First-principles data

antipolar orthorhombic (Pbca) ZrO2 with Se on 3.12% of the anion sites (supercell of Zr32O62Se2, σij = 0 for all components) was studied in r2SCAN+rVV10 (remark: not checked against measurements), where its minimum pseudocubic lattice parameter equals 5.079 Å, its median of the three pseudocubic lattice parameters equals 5.114 Å and its longest pseudocubic lattice parameter equals 5.305 Å. Within r2SCAN+rVV10, the antipolar Pbca phase of ZrO2 with Be substituted on 3.12% of the cation sites and 1.56% of the O sites vacant for charge compensation (epitaxially strained to the (001) plane of the polar phase at -2% biaxial strain, in its own lowest-energy orientation, single Zr31BeO63 SQS) (remark: not checked against measurements) is found to have a minimum pseudocubic lattice parameter of 4.976 Å, a median of the three pseudocubic lattice parameters of 5.164 Å and a longest pseudocubic lattice parameter of 5.263 Å. antipolar orthorhombic (Pbca) ZrO2 with Al on 6.25% of the cation sites and W on 3.12% of the cation sites (stress-free, one quasi-random Zr29Al2WO64 cell) was studied in GGA-PBEsol (remark: not checked against measurements), where its minimum pseudocubic lattice parameter equals 4.992 Å, its median of the three pseudocubic lattice parameters equals 5.052 Å and its longest pseudocubic lattice parameter equals 5.218 Å. Within GGA-PBEsol, tetragonal (P42/nmc) HfO2:Lu with Lu at a cation-site fraction of 6.25% and compensating V_O at an O-site fraction of 1.56% (epitaxially strained to the (111) plane of the polar phase at -2% biaxial strain, in its own lowest-energy orientation, single Hf30Lu2O63 SQS) (remark: not checked against measurements; the tetragonal cell is distorted, and is tetragonal only on average) is found to have a minimum pseudocubic lattice parameter of 5.067 Å, a median of the three pseudocubic lattice parameters of 5.081 Å and a longest pseudocubic lattice parameter of 5.200 Å. Within GGA-PBEsol, ZrO2 with the monoclinic P21/c structure, Sc acceptors on 12.5% of the cation sublattice, O-site vacancies (3.12%) providing charge compensation (epitaxially strained to the (111) plane of the polar phase at +2% biaxial strain, in its own lowest-energy orientation, single Zr28Sc4O62 SQS) (remark: not checked against measurements) is found to have a minimum pseudocubic lattice parameter of 4.975 Å, a median of the three pseudocubic lattice parameters of 5.115 Å and a longest pseudocubic lattice parameter of 5.324 Å. Within GGA-PBEsol, the antipolar Pbca phase of HfO2 with Gd substituted on 6.25% of the cation sites and 1.56% of the O sites vacant for charge compensation (epitaxially strained to the (111) plane of the polar phase at -3% biaxial strain, in its own lowest-energy orientation, single Hf30Gd2O63 SQS) (remark: not checked against measurements) is found to have a minimum pseudocubic lattice parameter of 4.978 Å, a median of the three pseudocubic lattice parameters of 5.024 Å and a longest pseudocubic lattice parameter of 5.166 Å. Within r²SCAN, monoclinic (P21/c) Hf0.5Zr0.5O2 with Zn on 3.12% of the cation sites and compensating vacancies on 1.56% of the O sites (clamped to the polar phase's (111) plane at +2% biaxial strain, in its own lowest orientation, one quasi-random Zr16Hf15ZnO63 cell) (remark: not checked against measurements) is found to have a minimum pseudocubic lattice parameter of 4.974 Å, a median of the three pseudocubic lattice parameters of 5.134 Å and a longest pseudocubic lattice parameter of 5.328 Å. t-phase ZrO2 (space group P42/nmc) with 6.25 cation% Al and 6.25 cation% V (unstressed, disorder represented by a single Zr28Al2V2O64 quasirandom cell) was studied in r²SCAN (remark: not checked against measurements; the tetragonal cell is distorted, and is tetragonal only on average), where its minimum pseudocubic lattice parameter equals 5.076 Å. Within r2SCAN+rVV10, the nonpolar Pbcn phase of HfO2 with 3.12% cation-site Sc and 1.56% anion-site H substitution (unstressed, disorder represented by a single Hf31ScO63H quasirandom cell) (remark: not checked against measurements) is found to have a minimum pseudocubic lattice parameter of 4.904 Å, a median of the three pseudocubic lattice parameters of 5.202 Å and a longest pseudocubic lattice parameter of 5.706 Å. Within r2SCAN+rVV10, N-substituted o-Hf0.5Zr0.5O2 (Pca2₁, polar) with N on 3.12% of anion sites and compensating vacancies on 1.56% of O sites (epitaxially strained to the (111) plane of the polar phase at -2% biaxial strain, in its own lowest-energy orientation, single Hf16Zr16O61N2 SQS) (remark: not checked against measurements) is found to have a minimum pseudocubic lattice parameter of 5.020 Å, a median of the three pseudocubic lattice parameters of 5.046 Å and a longest pseudocubic lattice parameter of 5.207 Å. Within HSE, Sr-Ta co-doped m-Hf0.5Zr0.5O2 (P21/c), 3.12 cat% Sr and 6.25 cat% Ta (unstressed, disorder represented by a single Zr15Hf14Ta2SrO64 quasirandom cell) (remark: not checked against measurements) is found to have a minimum pseudocubic lattice parameter of 5.144 Å, a median of the three pseudocubic lattice parameters of 5.195 Å and a longest pseudocubic lattice parameter of 5.317 Å. antipolar Pbca HfO2 co-doped with 3.12% Y on the cation sublattice and 1.56% H on the anion sublattice (unstressed, disorder represented by a single Hf31YO63H quasirandom cell) was studied in r²SCAN (remark: not checked against measurements), where its minimum pseudocubic lattice parameter equals 5.014 Å, its median of the three pseudocubic lattice parameters equals 5.073 Å and its longest pseudocubic lattice parameter equals 5.233 Å. Within GGA-PBEsol, t-phase HfO2 (space group P42/nmc) with 9.38 cation% Al and 9.38 cation% V (unstressed, disorder represented by a single Hf26Al3V3O64 quasirandom cell) (remark: not checked against measurements; the tetragonal cell is distorted, and is tetragonal only on average) is found to have a minimum pseudocubic lattice parameter of 4.999 Å, a median of the three pseudocubic lattice parameters of 5.024 Å and a longest pseudocubic lattice parameter of 5.238 Å. Within DFT-LDA, the antipolar Pbca phase of Hf0.75Zr0.25O2 with La substituted on 6.25% of the cation sites and 1.56% of the O sites vacant for charge compensation (unstressed, disorder represented by a single Hf23Zr7La2O63 quasirandom cell) (remark: not checked against measurements) is found to have a minimum pseudocubic lattice parameter of 4.986 Å, a median of the three pseudocubic lattice parameters of 5.051 Å and a longest pseudocubic lattice parameter of 5.213 Å. the antipolar Pbca phase of ZrO2 with La substituted on 6.25% of the cation sites and 1.56% of the O sites vacant for charge compensation (epitaxially strained to the (111) plane of the polar phase at +1% biaxial strain, in its own lowest-energy orientation, single Zr30La2O63 SQS) was studied in r2SCAN+rVV10 (remark: not checked against measurements), where its minimum pseudocubic lattice parameter equals 5.085 Å, its median of the three pseudocubic lattice parameters equals 5.142 Å and its longest pseudocubic lattice parameter equals 5.309 Å. polar orthorhombic (Pca21) HfO2 with Y on 12.5% of the cation sites and compensating vacancies on 3.12% of the O sites (clamped to the polar phase's (111) plane at 0% biaxial strain, in its own lowest orientation, one quasi-random Hf28Y4O62 cell) was studied in r2SCAN+rVV10 (remark: not checked against measurements), where its minimum pseudocubic lattice parameter equals 5.066 Å, its median of the three pseudocubic lattice parameters equals 5.115 Å and its longest pseudocubic lattice parameter equals 5.236 Å. Within DFT-LDA, ZrO2:Sc,H (P21/c monoclinic) with 6.25% cation-site Sc and 3.12% anion-site H (unstressed, disorder represented by a single Zr30Sc2O62H2 quasirandom cell) (remark: not checked against measurements) is found to have a minimum pseudocubic lattice parameter of 5.091 Å, a median of the three pseudocubic lattice parameters of 5.161 Å and a longest pseudocubic lattice parameter of 5.246 Å. t-phase Hf0.5Zr0.5O2 (space group P42/nmc) with 6.25 cation% Sr and 12.5 cation% Ta (unstressed, disorder represented by a single Hf13Zr13Ta4Sr2O64 quasirandom cell) was studied in DFT-LDA (remark: not checked against measurements; the tetragonal cell is distorted, and is tetragonal only on average), where its minimum pseudocubic lattice parameter equals 5.059 Å, its median of the three pseudocubic lattice parameters equals 5.074 Å and its longest pseudocubic lattice parameter equals 5.096 Å. antipolar orthorhombic (Pbca) ZrO2 with uncompensated vacancies on 3.12% of the O sites (clamped to the polar phase's (001) plane at 0% biaxial strain, in its own lowest orientation, Zr32O62 cell) was studied in GGA-PBEsol (remark: not checked against measurements), where its minimum pseudocubic lattice parameter equals 5.020 Å, its median of the three pseudocubic lattice parameters equals 5.052 Å and its longest pseudocubic lattice parameter equals 5.254 Å. HfO2:Sc (Pca2₁, 12.5% cation-site substitution, 3.12% of O sites vacant for charge balance) (epitaxially strained to the (111) plane of the polar phase at +2% biaxial strain, in its own lowest-energy orientation, single Hf28Sc4O62 SQS) was studied in GGA-PBEsol (remark: not checked against measurements), where its minimum pseudocubic lattice parameter equals 5.058 Å, its median of the three pseudocubic lattice parameters equals 5.092 Å and its longest pseudocubic lattice parameter equals 5.241 Å. lanthanum and scandium co-doped monoclinic ZrO2 (P21/c) on 3.12% and 3.12% of cation sites respectively, with 1.56% of O sites vacant for charge compensation (unstressed, disorder represented by a single Zr30LaScO63 quasirandom cell) was studied in r²SCAN (remark: not checked against measurements), where its minimum pseudocubic lattice parameter equals 5.164 Å, its median of the three pseudocubic lattice parameters equals 5.237 Å and its longest pseudocubic lattice parameter equals 5.339 Å. Within DFT-LDA, ZrO2 + 6.25 at.% Sr + 12.5 at.% Nb (cation basis), orthorhombic Pbca, antipolar (unstressed, disorder represented by a single Zr26Nb4Sr2O64 quasirandom cell) (remark: not checked against measurements) is found to have a minimum pseudocubic lattice parameter of 4.997 Å, a median of the three pseudocubic lattice parameters of 5.043 Å and a longest pseudocubic lattice parameter of 5.222 Å. antipolar orthorhombic (Pbca) ZrO2 with Ti on 12.5% of the cation sites (clamped to the polar phase's (111) plane at +2% biaxial strain, in its own lowest orientation, one quasi-random Zr28Ti4O64 cell) was studied in r2SCAN+rVV10 (remark: not checked against measurements), where its minimum pseudocubic lattice parameter equals 5.038 Å, its median of the three pseudocubic lattice parameters equals 5.091 Å and its longest pseudocubic lattice parameter equals 5.280 Å. Within r2SCAN+rVV10, HfO2 + 12.5 at.% Y + 6.25 at.% W (cation basis), orthorhombic Pbca, antipolar (unstressed, disorder represented by a single Hf26Y4W2O64 quasirandom cell) (remark: not checked against measurements) is found to have a minimum pseudocubic lattice parameter of 5.025 Å, a median of the three pseudocubic lattice parameters of 5.077 Å and a longest pseudocubic lattice parameter of 5.244 Å.